Simulation summary

Compound; Symmetry; Case; Method; Remark; Result
WPdPt; Cmcm; -; EAM (force field); without LO-TO splitting; highest phonon wavenumber at q = 0 (without LO–TO splitting) 172 1/cm
YScN2; Pmmn, No. 59; (001) in-plane biaxial strain of +1.5%, no out-of-plane cell relaxation; r2SCAN; doubtful: two programs disagree under PBEsol; lowest zone-center optical phonon frequency (negative if imaginary) 59.78 1/cm
Ti3TaIr2; Cmmm, No. 65; -; PBEsol; -; "speed of sound (longitudinal, polycrystalline) 5.125 km s⁻¹; transverse sound velocity vt of the polycrystalline aggregate 2.685 km s⁻¹; Debye characteristic temperature from elastic data 361.9 K"
YTeH; C2/m, No. 12; -; r2SCAN+rVV10; doubtful; effective mass of electrons 1.39 m_e
KSnO3; P4mm; -; SevenNet-0 (machine-learned potential); -; lowest zone-center optical phonon frequency (negative if imaginary) 83.48 1/cm
Pt7Ni2; P-31m; at 2.5 GPa; BEEF-vdW; -; magnetic moment 0.4 Bohr magnetons per atom
Nb2W3C2N3; P3m1, No. 156; -; r2SCAN; -; formation enthalpy -0.6 eV atom⁻¹
Cu3Co4Ge2; P-3m1, No. 164; -; PBEsol; -; mean atomic volume 11 Å^3/atom
Al2Ge2O7; C2/m; -; HSE06; -; average Al-site bond length (6 nearest neighbors) 1.958 Å
BaTe3; P-421m; -; mTASK; -; computed band gap 1.1 eV
Y3Sc2InN6; C2/m; -; MACE-MPA-0 (machine-learned potential); without LO-TO splitting; highest phonon wavenumber at q = 0 (without LO–TO splitting) 565 1/cm
Ba2CuO3; Immm, No. 71; -; PBEsol+DMFT; -; "largest long-lived d-shell local moment in the paramagnetic state 0.052 μ_B; maximum short-time (τ = 0) d-shell moment 0.689 μ_B; quasiparticle mass enhancement 1.201"